LaSeS (221) [Pnma] / r²SCAN / surface energy 0.58 J/m²
LiPd2Ga (101) [P4/mmm] / r²SCAN / surface energy 1.37 J/m²
YSc2O4 (023) [Cmcm] / r²SCAN / surface energy 1.26 J/m²
Ba2ScIrO6 (210) [Fm-3m] / r²SCAN / surface energy 1.40 J/m²
Y2ThSi12O4 (10-11) [R-3m] / r²SCAN (remark: perhaps lowered by a distortion) / surface energy 1.42 J/m²
GdBiFe2O6 (110) [Pmn21] / r²SCAN / surface energy 0.91 J/m²
Hg3SeS2 (001) [Pnma] / r2SCAN+rVV10 (remark: perhaps lowered by a distortion) / surface energy 0.28 J/m²
LuMg2S3 (10-13) [P-3m1] / r2SCAN+rVV10 / surface energy 0.81 J/m²
TaSi2P4 (001) [R3m] / r2SCAN+rVV10 / surface energy 0.16 J/m²
Ca4MgNi3H12 (110) [Im-3m], no spin / r²SCAN / surface energy 0.59 J/m²
MgAgAs-type ScAuSn (331) / r²SCAN (remark: may be polar) / surface energy 1.45 J/m²
Rb2CdGeTe4 [Fddd], (013) surface / r2SCAN+rVV10 / surface energy 0.25 J/m²